r2SCAN gives the $\mathrm{O_{i}}$–$\mathrm{Ti_{Zr}}$ center in baddeleyite (ZrO$_2$) (charge -2, atom: Zr with 8 O at 2.07 to 2.40 Å, 2.1 Å from the defect) a ground-state Bader charge of Zr of 2.63 e and a change in Zr Bader charge relative to the perfect crystal of -0.03 e. r2SCAN gives a Zr atom (bonded to 7 O at 2.05 to 2.34 Å; 3.5 Å from the defect's centre; 3.2 Å into the monoclinic ZrO2(010) from the electrode's outer plane) at Y on Zr's site (2.9 Å into the monoclinic ZrO2(010) from the electrode's outer plane) in a stack of monoclinic ZrO2(010) between TiN(001) electrodes with 5.5 more O per nm² (remark: one small model of the interface) a ground-state Bader charge of Zr of 2.69 e and an on-site electron population difference, core-hole state minus ground state, in bands within ~1 eV of E$_F$ of 0.51. r2SCAN gives C on O's site next to Ti on Hf's site in HfZrO4 [Pc] (polar orthorhombic phase, Hf and Zr in alternate (001) planes, charge +2, on the O site with 2 Hf at 2.04 to 2.13 Å and 1 Zr at 2.17 Å) a Zr Bader charge (one atom, 3.7 Å from the defect center) of 2.68 e and an O Bader charge (one atom, 5.0 Å from the defect center) of -1.33 e.